NdSb4Te4 [P-3m1] by r2SCAN+rVV10 → density 6.40 g/cm3, DOS at E_F 0.445 per eV per atom
Pt2Si (platinum silicide) [Fm-3m] by GGA-PBE → density 14.69 g/cm3, E_compound − E_competing phases 14 meV atom⁻¹, cohesive energy E_c 5.91 eV/atom, DOS at E_F 0.71 per eV per atom [expt.: Pt2Si (I4/mmm): density 16.268 g/cm³ (X-ray)]
LiTi2Al intermetallic [Fm-3m] by r²SCAN → density 3.30 g/cm3, E_compound − E_competing phases 197 meV atom⁻¹, cohesive energy E_c 3.69 eV/atom, DOS at E_F 0.38 per eV per atom
FeTaO4 (iron tantalum oxide) [C2/m] by r²SCAN → density 6.54 g/cm3, E_compound − E_competing phases 4 meV atom⁻¹, cohesive energy E_c 6.50 eV/atom